Calculated properties

formula	symmetry	system	method	remark	result
amorphous Ga-Zn-O with Ga:Zn = 5:1	-	O atom (neighbours Ga at 1.88 Å (which has 4 O), Ga at 1.90 Å (3 O), Zn at 2.03 Å (4 O), Ga at 2.21 Å (5 O); 2.71 Å from the defect) at interstitial H (charge -1; as H on metal; nearest metals Ga at 1.5 Å, Ga at 2.7 Å, Ga at 2.8 Å, Ga at 3.2 Å and Zn at 3.4 Å)	HSE06 ΔSCF on r²SCAN geometries	not checked against measurements; a learned potential made the glass; usually not the lowest form at this charge; without the cell's charged background, about 0.2 eV higher per unit of positive charge	core-electron binding energy shift ΔCEBE of O 1s from the O mean in the defect-free film 0.56 eV
a-HfO2-coated a-In3GaZn2O8	-	O atom (bonded to 1 O at 1.46 Å and 2 Hf at 2.19 to 2.32 Å; 2.7 Å from the defect's centre; 3.9 Å into the amorphous HfO2 from the interface) at interstitial O (charge 0; 2.8 Å into the amorphous HfO2 from the interface) in a stack	PBEsol ΔSCF on HSE06 geometries	atoms' shifts narrowly missed their lab check; one small model of the interface; includes a wider rearrangement of the stack; atoms move off their sites; a final state kept from drawing electrons into an empty level	O 1s chemical shift from the average binding energy in the bulk-like region of the amorphous HfO2 in the absence of the defect 2.18 eV; ΔE_init(O 1s) relative to the mean binding energy inside defect-free a-HfO2 2.17 eV; final-state contribution to the O 1s core-level shift relative to the mean line inside defect-free amorphous HfO2 0.01 eV
wurtzite zinc oxide	P6_3mc, No. 186	complex formed by Ga at the Zn position and Cu at the Zn position, charge 0, atom: O with 1 Ga at 1.88 Å and 3 Zn at 2.01 to 2.03 Å, 1.9 Å from the defect	r²SCAN ΔSCF	such values missed their lab check	ΔE_B(O 1s) relative to the perfect crystal 0.62 eV; initial-state O 1s binding-energy shift with respect to the pristine crystal 0.58 eV; final-state contribution to the O 1s core-level shift relative to the perfect crystal 0.04 eV
non-crystalline In–Ga–Zn oxide with [In]:[Ga]:[Zn] = 2:1:3	-	O atom (neighbours Zn at 1.94 Å (which has 3 O), Zn at 1.97 Å (3 O), Zn at 2.01 Å (4 O), Zn at 2.06 Å (4 O); 3.24 Å from the defect) at an O vacancy (charge 0; the missing O was bonded to 2 In and 2 Zn; nearest metals In at 1.3 Å, Zn at 2.1 Å, In at 2.4 Å, Zn at 3.1 Å and Zn at 3.1 Å)	LAK ΔSCF on r²SCAN geometries	not checked against measurements; a learned potential made the glass	core-electron binding energy shift ΔCEBE of O 1s from the O mean in the defect-free film 0.37 eV
a-Hf0.5Zr0.5O2-coated a-SiO2	-	O atom (bonded to 3 Zr at 2.00 to 2.22 Å; 2.2 Å from the defect's centre; 5.2 Å into the amorphous Hf0.5Zr0.5O2 from the interface) at an O vacancy (charge -2; 5.6 Å into the amorphous Hf0.5Zr0.5O2 from the interface) in a stack	r²SCAN ΔSCF on HSE06 geometries	atoms' shifts narrowly missed their lab check; one small model of the interface; includes a wider rearrangement of the stack	O 1s chemical shift from the average binding energy in the bulk-like region of the amorphous Hf0.5Zr0.5O2 in the absence of the defect -0.60 eV
a-HfO2-coated a-Al2O3	-	O atom (bonded to 4 Hf at 2.06 to 2.50 Å; 2.6 Å from the defect's centre; 4.3 Å into the amorphous HfO2 from the interface) at an O vacancy (charge 0; 5.1 Å into the amorphous HfO2 from the interface) in a stack	PBEsol ΔSCF on HSE06 geometries	atoms' shifts narrowly missed their lab check; one small model of the interface	O 1s chemical shift relative to the same atom in the absence of the defect 0.03 eV; ΔE_B^initial(O 1s) vs. the same atom without the defect 0.12 eV; final-state component of the O 1s CLS vs. the same atom in the defect-free cell -0.09 eV
amorphous Ga-Zn oxide (Ga:Zn = 1:2)	-	O atom (neighbours Zn at 1.94 Å (which has 4 O), Ga at 1.95 Å (4 O), Zn at 1.99 Å (4 O), Zn at 2.06 Å (5 O); 3.65 Å from the defect) at interstitial H (charge -1; as H on metal; nearest metals Zn at 1.7 Å, Ga at 1.7 Å, Ga at 2.7 Å, Zn at 2.8 Å and Zn at 3.1 Å)	r²SCAN ΔSCF	not checked against measurements; a learned potential made the glass; usually not the lowest form at this charge; without the cell's charged background, about 0.2 eV higher per unit of positive charge	core-electron binding energy shift ΔCEBE of O 1s from the O mean in the defect-free film -0.34 eV
o-phase Hf0.5Zr0.5O2 with W(001) top and bottom electrodes and 6.0 added O per nm²	-	O atom (bonded to 3 W at 2.08 to 2.29 Å and 1 Zr at 2.22 Å; 1.4 Å from the defect's centre; 0.3 Å outside the electrode's outer plane that the polarization points towards) at a W vacancy (in the electrode's outer plane that the polarization points towards) in a stack	PBEsol ΔSCF on r²SCAN geometries	atoms' shifts narrowly missed their lab check; one small model of the interface; the stack has a lower, rebuilt form; includes a wider rearrangement of the stack; atoms move off their sites	O 1s chemical shift relative to the same atom in the absence of the defect -0.57 eV; ΔE_B^initial(O 1s) vs. the same atom without the defect -0.14 eV; final-state component of the O 1s CLS vs. the same atom in the defect-free cell -0.43 eV
amorphous In-Zn-O with In:Zn = 1:3	-	O atom (neighbours Zn at 1.95 Å (which has 4 O), In at 2.06 Å (5 O), In at 2.11 Å (6 O), Zn at 2.25 Å (4 O); 2.61 Å from the defect) at an O vacancy with one H 2.1 Å away (charge -1; as H on metal; the missing O was bonded to 2 In and 2 Zn; the metals nearest to the vacant site are Zn at 1.7 Å, In at 2.0 Å, Zn at 2.3 Å, In at 2.6 Å and Zn at 2.6 Å)	r²SCAN ΔSCF	not checked against measurements; a learned potential made the glass; it may ionize in a larger cell; metals trap two of the electrons, and in HSE06 such forms are almost never as stable as charge +1; without the cell's charged background, about 0.2 eV higher per unit of positive charge	core-electron binding energy shift ΔCEBE of O 1s from the O mean in the defect-free film -0.06 eV
a-La2O3-coated a-HfO2	-	O atom (bonded to 4 La at 2.37 to 2.52 Å; 2.7 Å from the defect's centre; 3.1 Å into the amorphous La2O3 from the interface) at an O vacancy (charge +1; spin moment 1 μB; 3.5 Å into the amorphous La2O3 from the interface) in a stack	PBEsol ΔSCF on HSE06 geometries	atoms' shifts narrowly missed their lab check; one small model of the interface; the mean of any spin-split line	O 1s chemical shift relative to the same atom in the absence of the defect 0.06 eV
amorphous In-Zn-O with In:Zn = 2:1	-	O atom (neighbours In at 2.07 Å (which has 6 O), In at 2.17 Å (6 O), In at 2.18 Å (5 O), In at 2.30 Å (5 O); 3.93 Å from the defect) at an O vacancy holding one H (charge -1; as H on metal; the missing O was bonded to 4 In; nearest metals In at 2.0 Å, In at 2.2 Å, In at 2.3 Å, In at 2.6 Å and Zn at 3.5 Å)	HSE06 ΔSCF on r²SCAN geometries	not checked against measurements; a learned potential made the glass; it may ionize in a larger cell; metals trap two of the electrons, and in HSE06 such forms are almost never as stable as charge +1; without the cell's charged background, about 0.2 eV higher per unit of positive charge	core-electron binding energy shift ΔCEBE of O 1s from the O mean in the defect-free film -0.03 eV
amorphous In-Zn-O with In:Zn = 5:1	-	O atom (neighbours Zn at 1.88 Å (which has 4 O), In at 2.03 Å (5 O), In at 2.08 Å (5 O); 2.62 Å from the defect) at an O vacancy holding one H (charge +1; as H on metal; the missing O was bonded to 3 In; nearest metals In at 2.0 Å, In at 2.3 Å, In at 2.3 Å, Zn at 3.0 Å and In at 3.4 Å)	r²SCAN ΔSCF	not checked against measurements; a learned potential made the glass; without the cell's charged background, about 0.2 eV higher per unit of positive charge	core-electron binding energy shift ΔCEBE of O 1s from the O mean in the defect-free film 0.07 eV